Crystal, Space group, System, Method, Remark, Result
vanadium monohydride, Cccm, on the lattice of TaH, SCAN, -, density of states N(E) averaged over approximately EF ± 0.2 eV 0.397 states/eV per atom; average band velocity magnitude at EF 3.539 10⁵ m/s
Cu₂CoBaO₄, P4/mmm, on the lattice of SrCoCu2O4, GGA-PBEsol, -, density of states N(E) averaged over approximately EF ± 0.2 eV 0.691 states/eV per atom; DOS spin polarization near EF -76.46 %; maximum site-projected spin moment 1.316 Bohr magnetons
GaMn₄C, I422, -, HSE, not the ground state; doubtful, density of states N(E) averaged over approximately EF ± 0.2 eV 0.472 states/eV per atom
AlZn₂Y₄Li, R-3m, -, LDA, -, density of states N(E) averaged over approximately EF ± 0.2 eV 1.079 states/eV per atom
Ni3Sn, I4/mmm, -, LDA, -, density of states N(E) averaged over approximately EF ± 0.2 eV 0.629 states/eV per atom; average band velocity magnitude at EF 4.072 10⁵ m/s
AlNiRuTi, P4mm, -, r²SCAN, -, density of states N(E) averaged over approximately EF ± 0.2 eV 0.333 states/eV per atom; average band velocity magnitude at EF 4.102 10⁵ m/s; Hill shear modulus 101.0 GPa; polycrystalline Young's modulus (Hill) 259.4 GPa; elastic stiffness c11 329.8 GPa; elastic stiffness c12 151.0 GPa
ordered Ba₀.₅Ca₀.₅ZnGe, P-3m1, -, HSE, -, density of states N(E) averaged over approximately EF ± 0.2 eV 0.108 states/eV per atom
CaYNi2, P4/mmm, -, BLYP, -, density of states N(E) averaged over approximately EF ± 0.2 eV 0.568 states/eV per atom; average band velocity magnitude at EF 4.740 10⁵ m/s
AlZnLa, C2/m, on the lattice of LaNiAl, r²SCAN, "doubtful: a control may not isolate what it is meant to, or may not be quite as described", "density of states N(E) averaged over approximately EF ± 0.2 eV 0.368 states/eV per atom; Drude ħω_p (rms average over x, y and z) 3.259 eV; product of resistivity and electron mean free path, averaged over directions 25.73 10⁻¹⁶ Ω m²"
Pt5Al3, Cmmm, -, MN12-SX, -, density of states N(E) averaged over approximately EF ± 0.2 eV 0.233 states/eV per atom
GaCdMg₂Ba, I4mm, -, AM05, -, density of states N(E) averaged over approximately EF ± 0.2 eV 0.650 states/eV per atom
GaSc₂Mg, Fm-3m, -, LDA, -, density of states N(E) averaged over approximately EF ± 0.2 eV 0.740 states/eV per atom; average band velocity magnitude at EF 2.593 10⁵ m/s